Computed values

Q: What does r2SCAN+rVV10 give for C10H15N3O2 [P2/c, no. 13]?
A: The energy above hull (E_hull) is 248 meV per atom, the atomization energy per atom is 4.54 eV/atom and the density is 1.40 g/cm^3.